crystal; symmetry; system; functional; remark; result
WSi2; I4/mmm; free-standing 1.06 nm diameter [100] nanowire, 21 atoms per repeat, as W7Si14, 300 K, current along the wire; DFT-r2SCAN; "not checked against measurements; magnetic here, unlike the bulk, perhaps spuriously; functionals differ widely on its moments; its moments gain little, and may vanish with more k-points"; "ballistic conductance Gb with EF shifted by -0.2 eV 6.60 G₀; ballistic conductance Gb with EF shifted by -0.1 eV 4.22 G₀; ballistic conductance Gb with EF shifted by +0.1 eV 5.21 G₀; ballistic conductance Gb with EF shifted by +0.2 eV 6.65 G₀"
molybdenum monophosphide; P-6m2; freestanding [0001]-oriented nanowire, 0.48 nm in diameter,, 4-atom Mo2P2 repeat unit, axial transport at 300 K; DFT-r2SCAN; "not checked against measurements; partly reconstructed from the ideal cut; gapped, so only thermal carriers conduct and the value is very unsure"; "ballistic conductance Gb 0.0001 G₀; ballistic conductance per unit cross-sectional area 0.000 ×10¹⁵ S/m²; conductance per unit cross section relative to bulk in the ballistic limit 0.0001; σ/σ_bulk in the constant relaxation time approximation with τ = τ_bulk 0.000"
NiAl; Pm-3m; free-standing 1.46 nm diameter [110] nanowire, 58 atoms per repeat, as Al29Ni29, 300 K, current along the wire; RPBE on rescaled r2SCAN geometries; "not checked against measurements; a slightly lower magnetic state may exist"; "ballistic conductance Gb 13.7 G₀; ballistic conductance per unit cross-sectional area 0.608 ×10¹⁵ S/m²; conductance per unit cross section relative to bulk in the ballistic limit 0.609; σ/σ_bulk in the constant relaxation time approximation with τ = τ_bulk 0.347"
ruthenium monoaluminide; Pm-3m; freestanding [111]-oriented nanowire, 1.56 nm in diameter,, 74-atom Al37Ru37 repeat unit, axial transport at 300 K; DFT-r2SCAN; "not checked against measurements; magnetic here, unlike the bulk, perhaps spuriously; functionals differ widely on its moments; the k-mesh may miscount a channel"; "ballistic conductance Gb with EF shifted by -0.2 eV 14.8 G₀; ballistic conductance Gb with EF shifted by -0.1 eV 14.8 G₀; ballistic conductance Gb with EF shifted by +0.1 eV 11.8 G₀; ballistic conductance Gb with EF shifted by +0.2 eV 12.6 G₀"
cobalt metal; Fm-3m; freestanding [100]-oriented nanowire, 0.48 nm in diameter,, periodic cell of 6 atoms, current parallel to the wire, at 300 K; RPBE on rescaled PBEsol geometries; not checked against measurements; "ballistic conductance Gb with EF shifted by -0.2 eV 3.01 G₀; ballistic conductance Gb with EF shifted by -0.1 eV 2.98 G₀; ballistic conductance Gb with EF shifted by +0.1 eV 4.23 G₀; ballistic conductance Gb with EF shifted by +0.2 eV 4.93 G₀"
RhAl; Pm-3m; free-standing 0.96 nm diameter [111] nanowire, 28 atoms per repeat, as Al14Rh14, 300 K, current along the wire; PBEsol + non-self-consistent spin-orbit coupling on rescaled r2SCAN geometries; not checked against measurements; "ballistic conductance Gb with EF shifted by -0.2 eV 1.78 G₀; ballistic conductance Gb with EF shifted by -0.1 eV 3.13 G₀; ballistic conductance Gb with EF shifted by +0.1 eV 2.80 G₀; ballistic conductance Gb with EF shifted by +0.2 eV 2.92 G₀"
titanium monoaluminide; P4/mmm; freestanding [100]-oriented nanowire, 0.45 nm in diameter,, indices of the four-atom cell, 4 atoms per repeat, as Al2Ti2, 300 K, current along the wire; RPBE on rescaled r2SCAN geometries; not checked against measurements; "ballistic conductance Gb 1.99 G₀; ballistic conductance per unit cross-sectional area 0.934 ×10¹⁵ S/m²; conductance per unit cross section relative to bulk in the ballistic limit 1.10; σ/σ_bulk in the constant relaxation time approximation with τ = τ_bulk 1.16; majority-spin fraction of the ballistic conductance 0.0 %"
Cu; Fm-3m; free-standing 0.92 nm diameter [100] nanowire, 21 atoms per repeat, 300 K, current along the wire; DFT-r2SCAN; not checked against measurements; "ballistic conductance Gb 10.3 G₀; ballistic conductance per unit cross-sectional area 1.19 ×10¹⁵ S/m²; conductance per unit cross section relative to bulk in the ballistic limit 1.08; σ/σ_bulk in the constant relaxation time approximation with τ = τ_bulk 0.896"
titanium disilicide; Fddd; freestanding [001]-oriented nanowire, 0.56 nm in diameter,, axes chosen so that a < b < c, 15-atom Ti5Si10 repeat unit, axial transport at 300 K; RPBE on rescaled r2SCAN geometries; "not checked against measurements; partly reconstructed from the ideal cut"; "ballistic conductance Gb with EF shifted by -0.2 eV 0.708 G₀; ballistic conductance Gb with EF shifted by -0.1 eV 0.497 G₀; ballistic conductance Gb with EF shifted by +0.1 eV 0.444 G₀; ballistic conductance Gb with EF shifted by +0.2 eV 0.606 G₀"
wolfram; Im-3m; freestanding [111]-oriented nanowire, 0.86 nm in diameter,, periodic cell of 10 atoms, current parallel to the wire, at 300 K; PBEsol on rescaled r2SCAN geometries; not checked against measurements; "ballistic conductance Gb with EF shifted by -0.2 eV 9.39 G₀; ballistic conductance Gb with EF shifted by -0.1 eV 9.91 G₀; ballistic conductance Gb with EF shifted by +0.1 eV 12.8 G₀; ballistic conductance Gb with EF shifted by +0.2 eV 12.9 G₀"
scandium trialuminide; Pm-3m; freestanding [110]-oriented nanowire, 0.95 nm in diameter,, 24-atom Al18Sc6 repeat unit, axial transport at 300 K; RPBE on rescaled r2SCAN geometries; not checked against measurements; "ballistic conductance Gb 5.26 G₀; ballistic conductance per unit cross-sectional area 0.561 ×10¹⁵ S/m²; conductance per unit cross section relative to bulk in the ballistic limit 0.999; σ/σ_bulk in the constant relaxation time approximation with τ = τ_bulk 0.591"
niobium monophosphide; I41md; freestanding [100]-oriented nanowire, 0.61 nm in diameter,, 6-atom Nb3P3 repeat unit, axial transport at 300 K; PBEsol + non-self-consistent spin-orbit coupling on rescaled r2SCAN geometries; not checked against measurements; "ballistic conductance Gb with EF shifted by -0.2 eV 4.99 G₀; ballistic conductance Gb with EF shifted by -0.1 eV 4.84 G₀; ballistic conductance Gb with EF shifted by +0.1 eV 4.99 G₀; ballistic conductance Gb with EF shifted by +0.2 eV 4.69 G₀"
tantalum monoarsenide; I41md; freestanding [100]-oriented nanowire, 1.24 nm in diameter,, 24-atom Ta12As12 repeat unit, axial transport at 300 K; RPBE on rescaled r2SCAN geometries; "not checked against measurements; partly reconstructed from the ideal cut; its moments gain little, and may vanish with more k-points"; "ballistic conductance Gb 1.91 G₀; ballistic conductance per unit cross-sectional area 0.120 ×10¹⁵ S/m²; conductance per unit cross section relative to bulk in the ballistic limit 2.95; σ/σ_bulk in the constant relaxation time approximation with τ = τ_bulk 0.664; ballistic conductance fraction max(G↑, G↓)/(G↑ + G↓) 61 %"
columbium; Im-3m; freestanding [100]-oriented nanowire, 1.06 nm in diameter,, periodic cell of 16 atoms, current parallel to the wire, at 300 K; PBEsol on rescaled r2SCAN geometries; "not checked against measurements; the k-mesh may miscount a channel; run without spin, though it may be magnetic"; "ballistic conductance Gb 11.9 G₀; ballistic conductance per unit cross-sectional area 1.07 ×10¹⁵ S/m²; conductance per unit cross section relative to bulk in the ballistic limit 0.540; σ/σ_bulk in the constant relaxation time approximation with τ = τ_bulk 0.377"
dinickel silicide; Pnma; freestanding [001]-oriented nanowire, 0.48 nm in diameter,, 12-atom Ni8Si4 repeat unit, axial transport at 300 K; RPBE on rescaled r2SCAN geometries; "not checked against measurements; functionals differ widely on its moments; its moments gain little, and may vanish with more k-points"; "ballistic conductance Gb with EF shifted by -0.2 eV 2.77 G₀; ballistic conductance Gb with EF shifted by -0.1 eV 3.14 G₀; ballistic conductance Gb with EF shifted by +0.1 eV 2.06 G₀; ballistic conductance Gb with EF shifted by +0.2 eV 2.42 G₀"
rhodium monosilicide; P213; freestanding [111]-oriented nanowire, 0.45 nm in diameter,, 10-atom Rh5Si5 repeat unit, axial transport at 300 K; RPBE on rescaled r2SCAN geometries; "not checked against measurements; partly reconstructed from the ideal cut; very sensitive to the Fermi level"; "ballistic conductance Gb 1.28 G₀; ballistic conductance per unit cross-sectional area 0.610 ×10¹⁵ S/m²; conductance per unit cross section relative to bulk in the ballistic limit 5.81; σ/σ_bulk in the constant relaxation time approximation with τ = τ_bulk 7.06"
nickel monosilicide; Pnma; freestanding [010]-oriented nanowire, 0.8 nm in diameter,, 14-atom Ni7Si7 repeat unit, axial transport at 300 K; DFT-r2SCAN; "not checked against measurements; partly reconstructed from the ideal cut; magnetic here, unlike the bulk, perhaps spuriously; functionals differ widely on its moments; its moments gain little, and may vanish with more k-points"; "ballistic conductance Gb 3.74 G₀; ballistic conductance per unit cross-sectional area 0.580 ×10¹⁵ S/m²; conductance per unit cross section relative to bulk in the ballistic limit 1.02; σ/σ_bulk in the constant relaxation time approximation with τ = τ_bulk 0.683; majority-spin fraction of the ballistic conductance 56 %"
vanadium disilicide; P6222; freestanding [2-1-10]-oriented nanowire, 0.65 nm in diameter,, 12-atom V4Si8 repeat unit, axial transport at 300 K; DFT-r2SCAN; "not checked against measurements; partly reconstructed from the ideal cut; magnetic here, unlike the bulk, perhaps spuriously; functionals differ widely on its moments"; "ballistic conductance Gb with EF shifted by -0.2 eV 1.76 G₀; ballistic conductance Gb with EF shifted by -0.1 eV 1.59 G₀; ballistic conductance Gb with EF shifted by +0.1 eV 1.31 G₀; ballistic conductance Gb with EF shifted by +0.2 eV 1.47 G₀"
titanium(III) nitride; Fm-3m; freestanding [100]-oriented nanowire, 0.96 nm in diameter,, 32-atom Ti16N16 repeat unit, axial transport at 300 K; PBEsol on rescaled r2SCAN geometries; "not checked against measurements; its moments gain little, and may vanish with more k-points"; "ballistic conductance Gb with EF shifted by -0.2 eV 8.58 G₀; ballistic conductance Gb with EF shifted by -0.1 eV 10.1 G₀; ballistic conductance Gb with EF shifted by +0.1 eV 10.4 G₀; ballistic conductance Gb with EF shifted by +0.2 eV 10.1 G₀"
elemental tantalum; Im-3m; freestanding [100]-oriented nanowire, 1.06 nm in diameter,, periodic cell of 16 atoms, current parallel to the wire, at 300 K; DFT-r2SCAN; "not checked against measurements; magnetic here, unlike the bulk, perhaps spuriously; another spin state competes"; "ballistic conductance Gb with EF shifted by -0.2 eV 11.6 G₀; ballistic conductance Gb with EF shifted by -0.1 eV 10.4 G₀; ballistic conductance Gb with EF shifted by +0.1 eV 12.8 G₀; ballistic conductance Gb with EF shifted by +0.2 eV 14.9 G₀"
tantalum monophosphide; I41md; freestanding [100]-oriented nanowire, 0.49 nm in diameter,, 4-atom Ta2P2 repeat unit, axial transport at 300 K; RPBE on rescaled r2SCAN geometries; "not checked against measurements; gapped, so only thermal carriers conduct and the value is very unsure"; "ballistic conductance Gb 0.150 G₀; ballistic conductance per unit cross-sectional area 0.0606 ×10¹⁵ S/m²; conductance per unit cross section relative to bulk in the ballistic limit 1.20; σ/σ_bulk in the constant relaxation time approximation with τ = τ_bulk 0.391"
zirconium(III) nitride; Fm-3m; freestanding [100]-oriented nanowire, 0.78 nm in diameter,, 18-atom Zr9N9 repeat unit, axial transport at 300 K; RPBE on rescaled r2SCAN geometries; not checked against measurements; "ballistic conductance Gb with EF shifted by -0.2 eV 5.06 G₀; ballistic conductance Gb with EF shifted by -0.1 eV 6.40 G₀; ballistic conductance Gb with EF shifted by +0.1 eV 6.64 G₀; ballistic conductance Gb with EF shifted by +0.2 eV 8.26 G₀"
PtAl; P213; free-standing 1.2 nm diameter [110] nanowire, 54 atoms per repeat, as Al27Pt27, 300 K, current along the wire; PBEsol + non-self-consistent spin-orbit coupling on rescaled r2SCAN geometries; not checked against measurements; "ballistic conductance Gb 3.24 G₀; ballistic conductance per unit cross-sectional area 0.222 ×10¹⁵ S/m²; conductance per unit cross section relative to bulk in the ballistic limit 1.11; σ/σ_bulk in the constant relaxation time approximation with τ = τ_bulk 0.453"
cobalt monosilicide; P213; freestanding [111]-oriented nanowire, 0.98 nm in diameter,, 54-atom Co27Si27 repeat unit, axial transport at 300 K; RPBE on rescaled r2SCAN geometries; "not checked against measurements; partly reconstructed from the ideal cut; the k-mesh may miscount a channel"; "ballistic conductance Gb with EF shifted by -0.2 eV 1.52 G₀; ballistic conductance Gb with EF shifted by -0.1 eV 1.15 G₀; ballistic conductance Gb with EF shifted by +0.1 eV 1.17 G₀; ballistic conductance Gb with EF shifted by +0.2 eV 1.76 G₀"
aluminium; Fm-3m; freestanding [111]-oriented nanowire, 0.59 nm in diameter,, periodic cell of 12 atoms, current parallel to the wire, at 300 K; DFT-r2SCAN; "not checked against measurements; partly reconstructed from the ideal cut"; "ballistic conductance Gb with EF shifted by -0.2 eV 0.783 G₀; ballistic conductance Gb with EF shifted by -0.1 eV 0.0377 G₀; ballistic conductance Gb with EF shifted by +0.1 eV 0.0677 G₀; ballistic conductance Gb with EF shifted by +0.2 eV 1.31 G₀"
osmium; P63/mmc; freestanding [0001]-oriented nanowire, 0.46 nm in diameter,, periodic cell of 5 atoms, current parallel to the wire, at 300 K; RPBE on rescaled r2SCAN geometries; "not checked against measurements; the relaxation wasn't fully converged; functionals differ widely on its moments"; "ballistic conductance Gb with EF shifted by -0.2 eV 4.31 G₀; ballistic conductance Gb with EF shifted by -0.1 eV 4.33 G₀; ballistic conductance Gb with EF shifted by +0.1 eV 4.37 G₀; ballistic conductance Gb with EF shifted by +0.2 eV 5.10 G₀"
niobium monoarsenide; I41md; freestanding [110]-oriented nanowire, 1.29 nm in diameter,, 36-atom Nb18As18 repeat unit, axial transport at 300 K; RPBE on rescaled r2SCAN geometries; "not checked against measurements; partly reconstructed from the ideal cut; the k-mesh may miscount a channel"; "ballistic conductance Gb 5.01 G₀; ballistic conductance per unit cross-sectional area 0.294 ×10¹⁵ S/m²; conductance per unit cross section relative to bulk in the ballistic limit 4.88; σ/σ_bulk in the constant relaxation time approximation with τ = τ_bulk 2.74"
tungsten monocarbide; P-6m2; freestanding [0001]-oriented nanowire, 1.33 nm in diameter,, 38-atom W19C19 repeat unit, axial transport at 300 K; PBEsol on rescaled r2SCAN geometries; "not checked against measurements; partly reconstructed from the ideal cut; functionals differ widely on its moments; the k-mesh may miscount a channel"; "ballistic conductance Gb with EF shifted by -0.2 eV 11.3 G₀; ballistic conductance Gb with EF shifted by -0.1 eV 10.5 G₀; ballistic conductance Gb with EF shifted by +0.1 eV 11.5 G₀; ballistic conductance Gb with EF shifted by +0.2 eV 10.5 G₀"
moly disilicide; I4/mmm; freestanding [001]-oriented nanowire, 1.02 nm in diameter,, 48-atom Mo16Si32 repeat unit, axial transport at 300 K; PBEsol + non-self-consistent spin-orbit coupling on rescaled r2SCAN geometries; "not checked against measurements; the k-mesh may miscount a channel"; "ballistic conductance Gb with EF shifted by -0.2 eV 7.58 G₀; ballistic conductance Gb with EF shifted by -0.1 eV 6.01 G₀; ballistic conductance Gb with EF shifted by +0.1 eV 3.63 G₀; ballistic conductance Gb with EF shifted by +0.2 eV 4.08 G₀"
molybdenum; Im-3m; freestanding [111]-oriented nanowire, 0.86 nm in diameter,, periodic cell of 10 atoms, current parallel to the wire, at 300 K; PBEsol + non-self-consistent spin-orbit coupling on rescaled r2SCAN geometries; "not checked against measurements; functionals differ widely on its moments; the k-mesh may miscount a channel"; "ballistic conductance Gb 11.1 G₀; ballistic conductance per unit cross-sectional area 1.52 ×10¹⁵ S/m²; conductance per unit cross section relative to bulk in the ballistic limit 1.19; σ/σ_bulk in the constant relaxation time approximation with τ = τ_bulk 0.672"
platinum; Fm-3m; freestanding [100]-oriented nanowire, 1.25 nm in diameter,, periodic cell of 32 atoms, current parallel to the wire, at 300 K; DFT-PBEsol; not checked against measurements; "ballistic conductance Gb 21.5 G₀; ballistic conductance per unit cross-sectional area 1.36 ×10¹⁵ S/m²; conductance per unit cross section relative to bulk in the ballistic limit 0.621; σ/σ_bulk in the constant relaxation time approximation with τ = τ_bulk 0.295"
CuAl2; I4/mcm; free-standing 1.35 nm diameter [001] nanowire, 48 atoms per repeat, as Al32Cu16, 300 K, current along the wire; RPBE on rescaled r2SCAN geometries; "not checked against measurements; partly reconstructed from the ideal cut"; "ballistic conductance Gb with EF shifted by -0.2 eV 7.19 G₀; ballistic conductance Gb with EF shifted by -0.1 eV 7.72 G₀; ballistic conductance Gb with EF shifted by +0.1 eV 8.37 G₀; ballistic conductance Gb with EF shifted by +0.2 eV 7.08 G₀"